Computed values

Within MS0, a sheet of WMo2Se3Te3 (Cm) (2 layers) (remark: doubtful) is found to have a conduction band minimum below the vacuum level of 3.54 eV.
the RbMgAgTe2(100) surface (I-4m2) (film thickness 13.4 Å) was studied in r²SCAN, where its conduction band minimum below the vacuum level equals 2.55 eV.
the BaYNO(110) surface (Pca21) (film thickness 10.9 Å) was studied in HLE17, where its conduction band minimum below the vacuum level equals 1.14 eV.
Within PBEsol, the ordered Sn0.2Ge0.8Se0.8Te0.2(11-20) surface (R3m) (film thickness 4.0 Å) is found to have a conduction band minimum below the vacuum level of 3.97 eV.